DFT results

| compound | case | functional | remark | E_TS − E_IS, with the reactants adsorbed separately as the initial state [eV] |
|---|---|---|---|---|
| reaction RhCp(CO)2* + H* → Rh(CO)2* + CpH* on Rh(111) precovered with 5.1 H per nm² | 1.57 nm² cell | rev-vdW-DF2 | this method missed its lab check on clean surfaces' barriers; only an estimate, as no saddle converged | 1.78 |
| reaction Ru(EtCp)* + O* → Ru(cyclo[C(CH2CH3)CCHCHCH])* + OH* on Ru(10-15) | - | r2SCAN+rVV10//rev-vdW-DF2 | the same calculation in rev-vdW-DF2 missed its lab check; the barrier may be far too high, as the path may not begin at the reactant's lowest pose | 1.66 |
| reaction MoH2Cp2* + H* → MoHCp2* + H2* on Mo(110) precovered with 4.6 H per nm² | 1.75 nm² cell | rev-vdW-DF2 | this method missed its lab check on clean surfaces' barriers; only an estimate, as no saddle converged | 2.34 |
| the reaction C2H2* + O* → CHC* + OH* on Ir(211) | - | rev-vdW-DF2 | this method missed its lab check | 1.93 |